Calculated properties

| Formula | Space group | System | Theory | Result | lab value |
|---|---|---|---|---|---|
| monoclinic zirconia | - | (010)-oriented surface, 5.2-Å-thick slab | DFT-PBEsol | γ<sub>surf</sub> 2.4 J/m2 | ZrO2 (monoclinic, P21/c): mean surface energy = 2.9 J/m² (surface enthalpy, hydrated surface, averaged over facets, calorimetry on nanoparticles) |
| C<sub>5</sub>Si | P3m1 | neutral point defect Va<sub>C</sub> (site 2 of 5), 54-atom supercell under +0.75% (0001) biaxial strain ({111} of the parent cubic lattice) | DFT-PBEsol | average outward breathing displacement of the defect's nearest neighbours -0.403 Å; maximum atomic displacement in the host lattice 1.521 Å | - |